{"formula": "AuCl(NH3) → AuCl + NH3 (gas phase)", "xc": "ωB97M-V//ωB97X-D3(BJ)", "remark": "not checked against measurements", "bond strength (BDE, 0 K) [eV]": 1.91}
{"formula": "beryllium selenide (BeSe)", "sg": "F-43m, No. 216", "case": "1/2[1-10](111) slip, shuffle-type slip plane", "xc": "DFT (r2SCAN)", "magnitude of the slip displacement vector [Å]": 3.651}
{"formula": "amorphous SiO2 with 4.1 OH per nm²", "case": "MoCl5 adsorbed on a full inhibitor layer of HCOOH (bound by HCOOH + OH* → CHO2* + H2O; 4.1 per nm²), 1.45 nm² cell", "xc": "r²SCAN+rVV10", "remark": "one patch of a glass that a learned potential made; the slab has a lower form", "nearest-neighbour distance from the molecule's Mo to inhibitor O [Å]": 2.26, "height of the precursor Mo atom above the topmost heavy atom of the undisturbed layer [Å]": 1.3, "net molecular charge in the adsorbed state (Bader partitioning) [e]": -0.05}
{"formula": "InGaZnO4 (R3m) with Ge on 25% of the Ga sites (3.1×10²¹ cm⁻³)", "case": "crystal with Ga and Zn in separate layers, periodic array of neutral dopants, at the undoped r2SCAN lattice, no spin-orbit coupling", "xc": "HSE06 on r²SCAN geometries", "remark": "this method missed its lab check; the Fermi level is uncertain", "Fermi level relative to the valence band maximum [eV]": 4.650, "blue shift of the absorption edge [eV]": 1.661}
{"formula": "platinum silicide (PtSi)", "sg": "Pnma, No. 62", "case": "random distribution of Si on the Pt sublattice, 6.0 defects per 100 lattice sites, i.e. 12% of the Pt sublattice, static lattice, directionally averaged", "xc": "PBEsol + Kubo-Greenwood", "remark": "not checked against measurements; the perfect host distorts too; part may come from the host's own distortion; many defects may have changed form on relaxing", "residual resistivity ρ_0 [uOhm cm]": 156, "concentration-normalised residual resistivity of the defects [μΩ cm per % of sites]": 26}
{"formula": "Cl-covered Si(001)-2×1, with one Ge atom just under the site", "case": "reaction H(g) + Cl* → HCl(g) (abstraction by a radical) at a surface Si atom, 2.36 nm² cell", "xc": "rev-vdW-DF2//r²SCAN+rVV10", "remark": "not checked against measurements", "E_ads of the unreacted molecule (negative = bound) [eV]": -0.05, "ΔE_rxn from the separated reactants to the separated products [eV]": -0.48, "E(adsorbed products) − E(separated reactants), before desorption [eV]": -0.69, "desorption energy of the gaseous product [eV]": 0.21}
{"formula": "[RuF(OH)3(H2O)2]⁻ anion in water", "case": "octahedrally coordinated, doublet spin state", "xc": "B3LYP-D4/C-PCM with no outer waters", "highest harmonic vibrational frequency [cm⁻¹]": 3806}
{"formula": "NH2/H-terminated AlN(10-10) (one NH2 on each surface Al, one H on each surface N)", "case": "band of the rock of NH2 bonded to Al (2 modes per cell) at the reacting site before the step N-H* + SiMe3(NMe2) → N-SiMe3* + HNMe2, cell covering 0.9 square nanometres", "xc": "r²SCAN+rVV10", "remark": "less sure, as it couples to atoms that were held", "intensity-weighted average harmonic wavenumber [cm⁻¹]": 730, "vibrational wavenumber in the harmonic approximation with hydrogen exchanged for deuterium [cm⁻¹]": 566}
{"formula": "the gas-phase dissociative electron attachment e⁻ + MoFCl3 → MoCl3⁻ + F", "xc": "ωB97M-V//ωB97X-D3(BJ)", "remark": "not checked against measurements", "thermochemical threshold E_th(0 K) [eV]": 2.06}
{"formula": "a-Ga-Zn-O (cation ratio Ga:Zn = 5:1)", "case": "O atom (bonded to 2 Ga and 1 Zn; 3.04 Å from the defect) at interstitial H (charge +1; as a hydroxyl; nearest metals Ga at 2.4 Å, Ga at 2.6 Å, Ga at 2.6 Å, Ga at 2.8 Å and Ga at 3.4 Å)", "xc": "DFT (r2SCAN)", "remark": "such values missed their lab check; a learned potential made the glass; includes a lasting rearrangement of the glass", "oxygen-17 quadrupolar coupling C_Q [MHz]": 4.71, "quadrupolar asymmetry parameter η_Q": 0.62}
{"formula": "organosilicate glass (SiCOH) with 25% of the bridging O atoms replaced by CH2 (Si32C16O48H32 supercell)", "case": "one CH4 molecule, bottleneck of one supercell, Si8C3O5 ring, centered 1.76 Å from the nearest atom of the pristine host, shortest guest–host distance 1.90 Å for H···H", "xc": "r²SCAN+rVV10", "remark": "not checked against measurements; the glass is a bond-switching model", "percolation barrier for permeation through the glass, measured from the free gas [eV]": 0.74, "percolation barrier for diffusion through the glass, measured from the deepest site [eV]": 1.02, "zero-point contribution to the permeation barrier [eV]": 0.10}
{"formula": "substitutional nitrogen impurity (N_O) in amorphous In-Ga-Zn-O of composition In:Ga:Zn = 1:2:1", "case": "O site with Zn–O = 1.99 Å, In–O = 2.16, 2.23 Å and Ga–O = 2.18 Å before defect formation", "xc": "DD-PBE0", "remark": "a learned potential made the glass; not checked against measurements, and a related check on crystals missed; a single hole may be bound too weakly; one site in one model", "effective Hubbard correlation energy U of the defect [eV]": 1.54}